Calculated properties

| Formula | Space group | System | Functional | Remark | Result |
|---|---|---|---|---|---|
| C2H4 adsorbed on Si-terminated ZrSi2(021) (axes c < a < b) | - | - | rev-vdW-DF2 | - | ΔZPVE on adsorption 0.03 eV; net adsorbate charge (Bader partitioning of the electron density) -1.20 e; adsorbate-induced work function change, one adsorbate per 0.92 nm² -0.66 eV; highest harmonic vibrational frequency of the adsorbate 2966 cm-1 |
| AlCp adsorbed on Al/Co-terminated CoAl(110) | - | - | RPBE//rev-vdW-DF2 | the same calculation in rev-vdW-DF2 missed its lab check | formation energy (against AlCp(g)) -2.31 eV; formation energy relative to Al(s), CH₄(g) and H₂(g) 4.91 eV |
| perovskite phase of SrSnO₃ | - | biaxially strained (001) film, ε = +1%, Pnma structure, a_pc ≤ b_pc, single domain, clamped (constant strain), T = 0 K | r2SCAN+rVV10 with PBEsol's Born charges and ε∞ | not checked against measurements | smallest principal static dielectric constant ε_s,min 15.2; intermediate principal value of the static permittivity tensor 15.8; largest eigenvalue of the static dielectric tensor 18.6 |
| Y-doped monoclinic Hf₀.₅Zr₀.₅O₂ (P21/c) with Y on 6.25% of cation sites and charge-compensating vacancies on 1.56% of O sites | - | on a (111) polar-phase template at +1% epitaxial strain, in its own energetically favored orientation, one Hf₁₅Zr₁₅Y₂O₆₃ quasirandom configuration | HSE06 on r2SCAN+rVV10 geometries | not checked against measurements; the monoclinic phase is strongly distorted | energy referenced to the polar Pca21 film 27.3 meV per formula unit |
| amorphous oxide with a metal composition of In:Ga:Zn = 2:1:1 | - | O atom (bonded to 3 In and 1 Zn; 2.99 Å from the defect) at interstitial H (charge -1; as H on metal; nearest metals Ga at 1.8 Å, In at 2.1 Å, Zn at 2.6 Å, Zn at 2.7 Å and In at 3.0 Å) | HSE06 on r2SCAN geometries | such values missed their lab check; a learned potential made the glass; usually not the lowest form at this charge | ¹⁷O C_Q -2.03 MHz |
| gas-phase dissociative electron attachment e⁻ + HMe-amd → CH3NC(CH3)NH⁻ + CH3 | - | parent molecule: N,N'-dimethylacetamidine | ωB97M-V//ωB97X-D3(BJ) | not checked against measurements | thermodynamic energy threshold E_thr at 0 K 1.47 eV |
| wurtzite AlN with Sc on 27.1% of the cation sites | - | (0001) film at -1% biaxial strain, one quasi-random Al35Sc13N48 cell, uniform polarization reversal through the layered hexagonal structure | DFT-r2SCAN | - | ½ΔP on switching, c-axis component 122.3 μC/cm² |
| methyl-functionalized amorphous SiO₂ (model of SiOCH) with 2.8 Si-CH₃/nm² and 1.4 OH/nm² | - | reaction O-H* + Ru(EtCp)2 → O-Ru(EtCp)* + EtCpH (Ru(EtCp)2 = bis(ethylcyclopentadienyl)ruthenium) at a full inhibitor layer of (tert-butyl)(dimethylamino)dimethylsilane (bound by SiMe2(tBu)(NMe2) + H* → SiC6H15* + C2H7N; 0.7 per nm²), A = 1.45 nm², P = 10 Pa | transition-state theory on r2SCAN+rVV10 | not checked against measurements; one patch of a glass that a learned potential made; the slab may have a lower form; with estimated vibrations | decadic logarithm of the rate constant for release of the gaseous product from the surface in s⁻¹ at 250 °C 6.1; log10 of the reaction probability per surface collision at 250 °C -23.4 |
| bixbyite indium oxide | Ia-3 | interstitial H atom (Hᵢ), defect charge of +1 | DFT-HSE06 | - | nearest-neighbor H–O distance 0.99 Å; H–O stretching force constant for the nearest O atom 39.7 eV/Å²; H–O distance to the 2nd nearest O atom 1.78 Å; bond-stretching force constant between hydrogen and its 2nd closest oxygen atom -1.8 eV/Å²; nearest-neighbor H–In distance 2.27 Å; H–In stretching force constant for the nearest In atom 3.0 eV/Å² |
| α-alumina | - | substitutional Fe impurity at the Al site (Fe_Al), charge -2, spin 3/2, about C3 symmetry, nucleus: Al with 6 O at 1.77 to 2.03 Å, 3.1 Å from the atom with the most spin, mean of 3 alike | PBEsol on HSE06 geometries | - | ²⁷Al quadrupolar coupling constant -6.04 MHz; spin-up minus spin-down electron count in the atom's Voronoi cell -0.001 electrons |
| a-TiO₂ slab with 4.1 surface OH per nm² | - | reaction O-[C4H12NSi]* + HfCl4 → O-HfCl3* + [C4H12NSi]Cl* at a full inhibitor layer of bis(dimethylamino)dimethylsilane (bound by SiMe2(NMe2)2 + H* → SiC4H12N* + C2H7N; 2.0 per nm²), less one molecule per cell,, A = 1.46 nm², P = 10 Pa | transition-state theory on r2SCAN+rVV10 | not checked against measurements; a higher saddle may lie on the way; one patch of a glass that a learned potential made; the product can fall back, so it assumes a further step that takes 1 s; with estimated vibrations | lg(r_net / s⁻¹) per site, competing pathways excluded, T = 150 °C -10.2; lg(r_net / s⁻¹) per site, competing pathways excluded, T = 250 °C -8.3; lg(r_net / s⁻¹) per site, competing pathways excluded, T = 350 °C -7.2 |
| amorphous Si3N4 with 4.3 NH2 and 4.3 NH per nm² | - | Si atom (bonded to 4 F, and to N of the surface) of intact adsorbed SiF4, coverage 0.86 per nm² | r2SCAN ΔSCF on r2SCAN+rVV10 geometries | its lab check passed, but had no case like this; one small patch, and a learned potential made the glass; the surface is metastable, as it has a lower form; at best metastable, as a reacted form is lower | Si 2p3/2 XPS peak position on a binding-energy scale zeroed at the adsorbate-free surface's vacuum level and calibrated with one measured line 108.21 eV; E_B(Si 2p3/2) − E_B(substrate Si 2p3/2) 2.98 eV; Si 2p3/2 XPS shift due to initial-state effects, measured from the substrate's own peak 1.65 eV; Si 2p3/2 XPS shift due to final-state effects, measured from the substrate's own peak 1.33 eV |
| gas-phase dissociative electron attachment e⁻ + Zn(allyl)Cl → Zn(allyl) + Cl⁻ | - | - | ωB97M-V//ωB97X-D3(BJ) | not checked against measurements | thermodynamic energy threshold E_thr at 0 K 0.99 eV |
| wurtzite-phase ZnO(0001) layer between two aluminum (111) contacts held at the same potential | - | 8 cation planes thick, fcc Al strained to fit the film, single domain | PBEsol on r2SCAN+rVV10 geometries | the same calculation in HSE06 missed its lab check; an electrode reconstructed; an interface reacted; sensitive to the k-mesh; carriers spilled into the film in r2SCAN+rVV10, so barriers and fields reflect a pinned band edge, not the interface | electron Schottky barrier height with polarization pointing away from the interface -0.73 eV; electron injection barrier at the electrode to which the polarization points -0.71 eV; E_F − E_V at the interface that the polarisation points away from 1.43 eV; p-type Schottky barrier with polarisation pointing towards the interface 1.42 eV |
| gaseous (1,5-cyclooctadiene)(ethylcyclopentadienyl)iridium (Ir(EtCp)(cod)) | - | Ir atom (bonded to 9 C), isolated molecule | r2SCAN ΔSCF on r2SCAN+rVV10 geometries | its lab check passed, but lacked some of these elements; its calibration, in a metal, may not carry over; less sure for a transition metal in a compound | Ir 4f7/2 core ionization energy (vacuum-level reference, calibrated using one measured peak) 66.54 eV |
| gas-phase ligand exchange Ir(C2H4)2Cp + AlH3 → IrH(C2H4)2 + AlH2Cp | - | - | PBE0-D3(BJ)//ωB97X-D3(BJ) | not checked against measurements | heat of reaction ΔH at 298 K 97.6 kJ/mol |